DFT results

IrNb (P4/mmm), -2.4% biaxial strain in the (100) plane | AM05+SOC | density of states within about 0.2 eV of the Fermi level: 0.807 states/eV per atom | mean Fermi velocity: 5.947 10⁵ m/s
Pd5Zn3 (Cmmm), -3% biaxial strain in the (010) plane | OFR2 | density of states within about 0.2 eV of the Fermi level: 0.339 states/eV per atom
Cu3Au-type Cu3Pt, +2% biaxial strain in the (110) plane | rSCAN | density of states within about 0.2 eV of the Fermi level: 0.394 states/eV per atom
CoOsV6 (Pm-3) | DFT (LDA) | density of states within about 0.2 eV of the Fermi level: 0.894 states/eV per atom
Mo8Ru (I4/mmm) | DFT-PBEsol | density of states within about 0.2 eV of the Fermi level: 0.895 states/eV per atom | shear modulus (Hill average): 113.3 GPa | Young's modulus (Hill average): 299.9 GPa | elastic constant C11: 464.9 GPa | elastic constant C12: 190.5 GPa | elastic constant C13: 192.5 GPa
Cu3Ga2Pt2 (R3m), +3% uniaxial strain along [0001] | WC | density of states within about 0.2 eV of the Fermi level: 0.410 states/eV per atom
BaSrAu3 (Amm2), at 2 GPa | SOGGA | density of states within about 0.2 eV of the Fermi level: 0.461 states/eV per atom
B6CaCrV (Imm2), +1.6% biaxial strain in the (001) plane, other dimensions held | DFT-r2SCAN | density of states within about 0.2 eV of the Fermi level: 0.394 states/eV per atom | energy relative to the unstrained cell: 7.371 meV/atom | mean in-plane stress, positive in tension: 7.541 GPa